Simulation summary

Within rMS-RPBEl, Hf2ZrSe5Te (P3m1) is found to have an electronic density of states near the Fermi level (within about 0.2 eV) of 0.159 states/eV per atom.